Simulation summary

When an O atom (bonded to 1 In and 2 Ga; 2.92 Å from the defect) at an O vacancy holding one H (charge +1; as H on metal; the missing O was bonded to 3 In and 1 Ga; nearest metals Ga at 1.9 Å, In at 2.5 Å, In at 2.5 Å, In at 2.6 Å and Ga at 3.3 Å) in low-density a-InGaZnO₄ (ρ = 5.53 g/cm³) is calculated with r²SCAN (remark: such values missed their lab check; a learned potential made the glass), the quadrupole coupling C_Q of ¹⁷O is 4.47 MHz and the field-gradient asymmetry η is 0.29.